CdHg5S6 (#5) | PET-OMat-S (machine-learned potential) | average volume per atom: 26.2 A^3/atom
ordered GeSe0.5Te0.5 (#8) | GGA-PBEsol | average volume per atom: 24.0 A^3/atom
Ga2Al2SiO8 (C2/m), -1.6% biaxial strain in the (001) plane | PET-MAD-S 1.6 (machine-learned potential) | average volume per atom: 9.6 A^3/atom
AuAsSSe (#160), P = 3 GPa | SevenNet-0 (machine-learned potential) | average volume per atom: 22.9 A^3/atom
Nb2W2SSe7 (#156) | GFN1-xTB (tight binding) | average volume per atom: 18.0 A^3/atom
Ti7Nb2 (P-6m2), -1.6% uniaxial strain along [0001] | GGA-PBE | average volume per atom: 17.2 A^3/atom
SiGe (P-6m2), +1.6% biaxial strain in the (10-10) plane | GFN1-xTB (tight binding) | average volume per atom: 23.5 A^3/atom
Zr4GeAlC2 (#187) | SevenNet-0 (machine-learned potential) | average volume per atom: 17.3 A^3/atom
InAlPSb (#25), P = 2 GPa | PET-OMAD-S (machine-learned potential) | average volume per atom: 20.9 A^3/atom
AuAlTe2 (#166) | GGA-PBE | average volume per atom: 24.6 A^3/atom
CdB2ZrO6 (R-3), +1% biaxial strain in the (0001) plane | MACE-MPA-0 (machine-learned potential) | average volume per atom: 11.5 A^3/atom
IrPt7 (#65), -1.5% (001) biaxial strain | PET-OMat-S (machine-learned potential) | average volume per atom: 15.3 A^3/atom